Simulation summary

PBEsol predicts that Ti3Co2Au3 in P-62m (at 2 GPa) has a cell volume per atom of 14.4 Å³ per atom.

PBEsol gives BaSrSn2Se4 in P2/m a softest optical mode frequency at q = 0 (negative if unstable) of 23.23 cm^-1.